Formula & Symmetry & Case & Theory & Density of states within about 0.2 eV of the Fermi level [states/eV per atom] & Energy relative to the unstrained cell [meV/atom] & Mean in-plane stress, positive in tension [GPa] \\
\hline
NbMo2Si6 & C222 & -2% biaxial strain in the (001) plane & r2SCAN+rVV10 & 0.280 & 16.18 & -9.944 \\